1. 4H-SiC (P63mc), Cl on C's site next to Sc on Si's site, 4H polytype, charge +1, spin 1/2, on the quasi-cubic site of C and the quasi-cubic site of Si, about Cs symmetry, nucleus: Si with 4 C at 1.87 to 1.90 Å, 3.15 Å from the atom with the most spin, mean of 2 alike: HSE (remark: the isotropic part lacks core polarization) ²⁹Si HFC Axx (principal value of smallest magnitude) -26.0 MHz, middle principal silicon-29 HFC value by magnitude -26.4 MHz, ²⁹Si HF tensor principal value Aii (largest in magnitude) -30.5 MHz